Computed values

Crystal & Symmetry & System & Functional & Remark & Activation energy of diffusion with equilibrium vacancies (Ni-rich) [eV] & Activation energy of diffusion with equilibrium vacancies (Al-rich) [eV] \\
\hline
NiAl & Pm-3m & vacancy-mediated migration of rhodium, on Al's site, paired with a vacancy of Al, rich limits set by the pure elements or spontaneous vacancies, ignoring other compounds & optB86b-vdW on r2SCAN geometries & the same calculation in r2SCAN missed its lab check; a lower, disordered structure isn't counted; an upper bound; diffusion in real samples may be far faster & 2.58 & 3.64 \\